First-principles data

Ca2Zr7O16 [P-1] by DFT-r2SCAN → calculated density 5.27 g/cc, cohesive energy E_c 7.24 eV/atom
lanthanum iridium telluride LaIrTe [F-43m, no. 216] by DFT-r2SCAN → calculated density 9.83 g/cc, decomposition energy (negative if stable) 346 meV/atom, cohesive energy E_c 5.40 eV/atom
magnesium niobium oxide MgNb2O4 [Pmma, no. 51] by r2SCAN+rVV10 → calculated density 5.92 g/cc, decomposition energy (negative if stable) 19 meV/atom, cohesive energy E_c 6.60 eV/atom
Be16BC7 [P4/mmm, no. 123] by DFT-r2SCAN → calculated density 2.41 g/cc, decomposition energy (negative if stable) 24 meV/atom, cohesive energy E_c 5.25 eV/atom, DOS at the Fermi level 0.04 per eV per atom
gallium aluminum nitride GaAlN2 [P3m1, no. 156] by DFT-r2SCAN → calculated density 4.75 g/cc, decomposition energy (negative if stable) 8 meV/atom, cohesive energy E_c 5.14 eV/atom
silver gold gallium telluride Ag3AuGa4Te8 [P1, no. 1] by r2SCAN+rVV10 → calculated density 6.30 g/cc, decomposition energy (negative if stable) 16 meV/atom, cohesive energy E_c 3.12 eV/atom
thallium osmium oxide TlOs3O9 [P6/mmm, no. 191] by r2SCAN+rVV10 → calculated density 9.00 g/cc, decomposition energy (negative if stable) 8 meV/atom, cohesive energy E_c 5.26 eV/atom, DOS at the Fermi level 0.36 per eV per atom
anti-bixbyite Zn3N2 by DFT-r2SCAN → calculated density 6.49 g/cc, decomposition energy (negative if stable) -23 meV/atom, cohesive energy E_c 2.83 eV/atom [lab value: density 6.22 g/cm³ (cubic D5_3 type)]
thallium lanthanum indium iodide TlLaIn4I8 [I-4, no. 82] by r2SCAN+rVV10 → calculated density 5.63 g/cc, decomposition energy (negative if stable) 40 meV/atom, cohesive energy E_c 2.93 eV/atom
LiV2O2F [P-3m1, no. 164] by r2SCAN+U → calculated density 4.25 g/cc, decomposition energy (negative if stable) 334 meV/atom
SrYMgFeO6 [Pc, no. 7] by r2SCAN+U → calculated density 5.23 g/cc, decomposition energy (negative if stable) 53 meV/atom
TeSe2 [C2, no. 5] by r2SCAN+rVV10 → calculated density 5.48 g/cc, decomposition energy (negative if stable) -5 meV/atom, cohesive energy E_c 2.65 eV/atom
BaGeF6 [R-3m] by DFT-r2SCAN → calculated density 4.85 g/cc, decomposition energy (negative if stable) -127 meV/atom, cohesive energy E_c 4.74 eV/atom [lab value: density 4.56 g/cm³]
KTi2SbO6 [Pmm2] by DFT-r2SCAN → calculated density 4.43 g/cc, cohesive energy E_c 5.65 eV/atom
magnesium zinc antimonide MgZnSb4 [P41, no. 76] by DFT-r2SCAN → calculated density 4.76 g/cc, decomposition energy (negative if stable) 41 meV/atom, cohesive energy E_c 2.38 eV/atom
sodium aluminum telluride NaAlTe2 [C2/c, no. 15] by DFT-r2SCAN → calculated density 3.85 g/cc, decomposition energy (negative if stable) 12 meV/atom, cohesive energy E_c 3.13 eV/atom
titanium aluminum boride Ti4Al7B24 [P6mm, no. 183] by DFT-r2SCAN → calculated density 3.51 g/cc, decomposition energy (negative if stable) 54 meV/atom, cohesive energy E_c 5.87 eV/atom, DOS at the Fermi level 0.11 per eV per atom
potassium rhenium nitride KReN2 [P63/mmc, no. 194] by DFT-r2SCAN → calculated density 8.80 g/cc, decomposition energy (negative if stable) 77 meV/atom, cohesive energy E_c 4.80 eV/atom
fluorite-type BaBr2 [Fm-3m] by DFT-r2SCAN → calculated density 4.28 g/cc, decomposition energy (negative if stable) -830 meV/atom, cohesive energy E_c 4.11 eV/atom [lab value: BaBr2 (Pnma): density 4781 kg/m³, or 4.781 g/cm³ (297 K), cohesive energy 275.8 kcal/mol]
RuN3Cl2 [C2/m, no. 12] by r2SCAN+rVV10 → calculated density 3.06 g/cc, decomposition energy (negative if stable) -72 meV/atom, cohesive energy E_c 4.41 eV/atom
cesium magnesium phosphide Cs9Mg4P4 [Cmmm, no. 65] by DFT-r2SCAN → calculated density 2.19 g/cc, cohesive energy E_c 2.08 eV/atom
intermetallic MnIrSn [Cmcm, no. 63] by DFT-r2SCAN → calculated density 11.76 g/cc, decomposition energy (negative if stable) 57 meV/atom, cohesive energy E_c 4.83 eV/atom, DOS at the Fermi level 0.24 per eV per atom
rubidium potassium molybdenum oxide RbKMoO4 [C2/m, no. 12] by r2SCAN+rVV10 → calculated density 3.64 g/cc, cohesive energy E_c 5.03 eV/atom
intermetallic CaZn9Al2 [I41/amd, no. 141] by DFT-r2SCAN → calculated density 5.91 g/cc, cohesive energy E_c 2.03 eV/atom, DOS at the Fermi level 0.27 per eV per atom
SiB2S3 [R-3, no. 148] by DFT-r2SCAN → calculated density 2.07 g/cc, decomposition energy (negative if stable) 39 meV/atom, cohesive energy E_c 4.86 eV/atom, DOS at the Fermi level 0.18 per eV per atom
barium manganese telluride BaMn2Te5 [P4/nmm, no. 129] by r2SCAN+rVV10 → calculated density 5.35 g/cc, decomposition energy (negative if stable) 147 meV/atom, cohesive energy E_c 3.40 eV/atom, DOS at the Fermi level 0.16 per eV per atom
W2Re4B3 [Ima2] by r2SCAN+rVV10 → calculated density 18.11 g/cc, decomposition energy (negative if stable) 43 meV/atom, cohesive energy E_c 7.78 eV/atom, DOS at the Fermi level 0.47 per eV per atom
Ca3HfSi2O9 [P21/c, no. 14] by DFT-r2SCAN → calculated density 4.26 g/cc, decomposition energy (negative if stable) -6 meV/atom, cohesive energy E_c 6.58 eV/atom
intermetallic HfCo3 [R-3m, no. 166] by DFT-r2SCAN → calculated density 11.31 g/cc, decomposition energy (negative if stable) 51 meV/atom, cohesive energy E_c 5.33 eV/atom, DOS at the Fermi level 0.98 per eV per atom
Y3CN [C2/m, no. 12] by DFT-r2SCAN → calculated density 5.03 g/cc, decomposition energy (negative if stable) 48 meV/atom, cohesive energy E_c 5.94 eV/atom, DOS at the Fermi level 0.41 per eV per atom
intermetallic MgHg2 [I4/mmm, no. 139] by DFT-r2SCAN → calculated density 10.84 g/cc, cohesive energy E_c 1.01 eV/atom, DOS at the Fermi level 0.253 per eV per atom
Th4P3 [Pm-3m] by DFT-r2SCAN → calculated density 8.71 g/cc, cohesive energy E_c 6.17 eV/atom, DOS at the Fermi level 1.059 per eV per atom